When Bi_5/α-Al$_2$O$_3$(0001) (clean surface) (lowest-energy structure found, unreacted with the surface) is calculated with rev-vdW-DF2 (remark: the same calculation in r2SCAN+rVV10 missed its lab check), the energy gain per atom on clustering of isolated adatoms (positive if clustering is favourable) is 1.33 eV, the energy cost of splitting off one atom as an isolated adatom is 0.93 eV, the cohesive energy per atom of the adsorbed cluster, including its bonding to the surface, vs. free atoms (positive = bound) is 2.43 eV and the binding energy relative to separate adsorbed clusters of 3 and 2 atoms (positive if bound) is 0.97 eV.
We ran DFT (PBEsol) on a 2-atom titanium nucleus on clean θ-TaN(0001) (Ta-terminated) (lowest-energy structure found, unreacted with the surface) (remark: the same calculation in r2SCAN+rVV10 missed its lab check) and found that its energy gain per atom on clustering of isolated adatoms (positive if clustering is favourable) is 0.08 eV, its energy cost of splitting off one atom as an isolated adatom is 0.16 eV, its energy per atom relative to the bulk metal is 0.07 eV and its cohesive energy per atom of the adsorbed cluster, including its bonding to the surface, vs. free atoms (positive = bound) is 5.75 eV.
When a 4-atom Ru cluster on bare monoclinic ZrO2(-111) (lowest form found, unreacted with the surface) is calculated with HSE06+D3(BJ)//r²SCAN+rVV10 (remark: the same calculation in r2SCAN+rVV10 missed its lab check; rests on an intact structure that is metastable against reacting with the surface; the program warned about an electronic state), the energy gain per atom on clustering of isolated adatoms (positive if clustering is favourable) is 1.23 eV.
When Au_2/m-HfO$_2$(-111) (clean surface) (lowest-energy structure found, unreacted with the surface) is calculated with HSE06+D3(BJ)//r²SCAN+rVV10 (remark: the same calculation in r2SCAN+rVV10 missed its lab check), the energy gain per atom on clustering of isolated adatoms (positive if clustering is favourable) is 1.10 eV, the energy cost of splitting off one atom as an isolated adatom is 2.20 eV and the cohesive energy per atom of the adsorbed cluster, including its bonding to the surface, vs. free atoms (positive = bound) is 2.28 eV.
When 6-atom W cluster on α-SiO$_2$(101) (cristobalite) with a surface Cl density of 4.9 nm⁻² (lowest-energy structure found, unreacted with the surface) is calculated with HSE06+D3(BJ)//r²SCAN+rVV10 (remark: the same calculation in r2SCAN+rVV10 missed its lab check; rests on an intact structure that is metastable against reacting with the surface), the energy gain per atom on clustering of isolated adatoms (positive if clustering is favourable) is 3.82 eV, the cohesive energy per atom of the adsorbed cluster, including its bonding to the surface, vs. free atoms (positive = bound) is 4.28 eV and the binding energy relative to separate adsorbed clusters of 4 and 2 atoms (positive if bound) is 6.81 eV.
When a supported W_4 cluster on a single layer of WS$_2$ (lowest-energy structure found, unreacted with the surface) is calculated with r²SCAN+rVV10 (remark: this method missed its lab check; rests on an intact structure that is metastable against reacting with the surface), the energy gain per atom on clustering of isolated adatoms (positive if clustering is favourable) is 2.97 eV, the energy cost of splitting off one atom as an isolated adatom is 5.12 eV, the energy per atom relative to the bulk metal is 3.96 eV, the cohesive energy per atom of the adsorbed cluster, including its bonding to the surface, vs. free atoms (positive = bound) is 4.39 eV and the binding energy relative to separate adsorbed clusters of 2 and 2 atoms (positive if bound) is 6.15 eV.
We ran rev-vdW-DF2 on Mo_3 on clean MgO(100) (lowest-energy structure found, unreacted with the surface) (remark: the same calculation in r2SCAN+rVV10 missed its lab check) and found that its energy gain per atom on clustering of isolated adatoms (positive if clustering is favourable) is 2.59 eV, its energy cost of splitting off one atom as an isolated adatom is 3.22 eV, its energy per atom relative to the bulk metal is 3.58 eV and its cohesive energy per atom of the adsorbed cluster, including its bonding to the surface, vs. free atoms (positive = bound) is 3.18 eV.
We ran RPBE on a 3-atom Ru cluster on Ru(0001), with a quarter layer of O in hcp hollows (2×2) (lowest-energy structure found, surface reactions included) (remark: the same calculation in r2SCAN+rVV10 missed its lab check; it reacts with the surface, and a lower structure may well be missing) and found that its energy gain per atom on clustering of isolated adatoms (positive if clustering is favourable) is 1.43 eV, its energy per atom relative to the bulk metal is 0.99 eV and its cohesive energy per atom of the adsorbed cluster, including its bonding to the surface, vs. free atoms (positive = bound) is 4.99 eV.